formula, space group, functional, remark, "energy of mixing ΔE_mix (reference states: Ag2CuGa2 and Au2CuGa2, both in space group I4mm) [meV/atom]"
Ag3AuCu2Ga4, Amm2, hybrid DFT (HSE06), doubtful: it includes the strain energy of another functional's geometry, -5.509